DFT results

N$_2$PbZn$_2$ in P2/m by DFT-r2SCAN => mean distance from the Pb site to its 16 nearest neighbours 3.067 Å